Simulation summary

Formula	Symmetry	Theory	Mean bond length at the Sc site for 7-fold coordination [Å]
ScGd₅TeO₁₂	P1	PBEsol	2.302